DFT results

OH-terminated α-cristobalite SiO₂(101) with 4.9 single Si-OH groups per nm², band of the Si-O stretch of OH bonded to Si (the lower in wavenumber of 2 such; one mode per cell) at the reacting site after the step O-H* + Mo(NtBu)2(NMe2)2 → O-Mo(NtBu)2(NMe2)* + HNMe2, cell area 1.6 nm² by r2SCAN+rVV10 (remark: the product may have lower forms) → average length of the stretching bonds 1.633 angstrom, longitudinal Cartesian force constant between the bonded atoms 25.5 eV/Å²
NH₂/NH-terminated amorphous Si₃N₄ (4.3 NH₂/nm², 4.3 NH/nm²), band of the antisymmetric Si-C stretch of CH3 bonded to Si (mixed with the rock of CH3 bonded to Si; the lower in wavenumber of 2 such; 2 modes per cell) at the reacting site after the step N-H* + SiMe3(NMe2) → N-SiMe3* + HNMe2, cell area 1.2 nm² by rev-vdW-DF2 (remark: one small patch, and a learned potential made the glass; the product may have lower forms) → average length of the stretching bonds 1.885 angstrom
OH-terminated amorphous InGaZnO₄ (6.9 OH nm⁻²), band of the O-H stretch of weakly hydrogen-bonded OH bonded to two Zn (one mode per cell) at the reacting site after the step O-H* + MoO2Cl2 → O-MoO2Cl* + HCl, cell area 1.2 nm² by PBEsol (remark: one small patch, and a learned potential made the glass; the product may have lower forms) → average length of the stretching bonds 0.979 angstrom
hydroxyl-terminated monoclinic HfO₂(1̄11) with 2.3 terminal and 2.3 bridged OH per nm², band of the C-H stretch of CH2 bonded to Al and C (the lower in wavenumber of 2 such; one mode per cell) at the reacting site after the step O-H* + AlEt3 → O-AlEt2* + C2H6, cell area 1.3 nm² by rev-vdW-DF2 (remark: the product may have lower forms) → average length of the stretching bonds 1.116 angstrom